Simulation summary

Crystal; Symmetry; Functional; Result
Ca3Cu2Zn2Sb4; P-3m1; r²SCAN; "elastic stiffness constant C44 12.8 GPa; elastic stiffness constant C14 -1.4 GPa"
La₂PtGe₃; Pmm2, no. 25; r²SCAN; "elastic stiffness constant C12 43.7 GPa; elastic stiffness constant C22 160 GPa; elastic stiffness constant C23 78.6 GPa"
Sr₆Ga₅; Immm, no. 71; r²SCAN; elastic stiffness constant C12 13.9 GPa
Sr₃Pd₂Ga₉; Immm, no. 71; r²SCAN; "elastic stiffness constant C12 17.0 GPa; elastic stiffness constant C22 61.1 GPa"
VFeCoRh; I4̄m2, no. 119; r²SCAN; elastic stiffness constant C33 239 GPa
CoMn₂RuN₄; P1, no. 1; r²SCAN; "elastic stiffness constant C45 0.1 GPa; elastic stiffness constant C56 -0.6 GPa"
LaNi₂GeSb; P4/nmm, no. 129; r²SCAN; elastic stiffness constant C44 21.3 GPa
IrMoSe₄; P1, no. 1; r2SCAN+rVV10; "elastic stiffness constant C11 175 GPa; elastic stiffness constant C12 16.0 GPa; elastic stiffness constant C13 44.6 GPa; elastic stiffness constant C22 42.2 GPa; elastic stiffness constant C23 25.5 GPa; elastic stiffness constant C33 147 GPa"